Calculated properties

compound & space group & case & theory & substitutional energy [eV] \\
\hline
Ru$_3$Pt & P6$_3$/mmc & copper incorporated on the ruthenium sublattice, 1 in 18 & SevenNet-l3i5 (machine-learned potential) & 0.49 \\
ordered BaGa$_{1.5}$Al$_{0.5}$ & Fmmm & potassium incorporated on the barium sublattice (next to 4 Al and 8 Ga), 1 in 8 & HSE06 & 1.44 \\